Computed values

| Compound | Space group | Case | Functional | Remark | Result |
|---|---|---|---|---|---|
| Ge5Si2C | Pm, monoclinic | Al_{Ge} (site 4 of 5), 5% Al | HSE | - | density of states within about 0.4 eV of the Fermi level 0.106 states/eV per atom |
| Au2BrI | P4_2cm, tetragonal | two-dimensional structure, 2 layers | optB88-vdW | doubtful | ionization potential 4.64 eV |
| Ba3Mg4Au4 | Immm, orthorhombic | - | r2SCAN+SOC | - | density of states within about 0.4 eV of the Fermi level 0.519 states/eV per atom |
| spinel tin(IV) nitride | Fd-3m, cubic | - | GGA-PBEsol | - | formation energy 0.08 eV per atom |